First-principles data

PET-MAD-S 1.6 (machine-learned potential) predicts that Li8SO3 (Pm-3m, no. 221) (remark: doubtful: the cell and its end members may not have kept one structure) has a mixing enthalpy with respect to Fm-3m Li2O and Fm-3m Li2S of 125.2 meV atom⁻¹.